Computed values

## Pa3CeK3Se8 (R-3m)
r2SCAN+rVV10 results
magnitude of the spin contribution to the cerium magnetic moment in the presence of SOC: 1.05 μ_B
magnitude of the spin contribution to the protactinium magnetic moment in the presence of SOC: 1.15 μ_B
spin contribution to the total magnetic moment with SOC: 5.76 μB per formula unit